Simulation summary

formula; system; method; nearest-neighbour distance from adsorbate Ru to surface Ru [angstrom]; shortest C–Ru bond length between adsorbate and surface [angstrom]; d_max(Ru-C) within the adsorbate [angstrom]; length of the longest C-C bond within the adsorbed species [angstrom]
Ru(cyclo[CCHCHCHCHCH])(chd) adsorbed on Ru(0001); chd: 1,3-cyclohexadiene; rev-vdW-DF2; 2.50; 2.15; 2.22; 1.54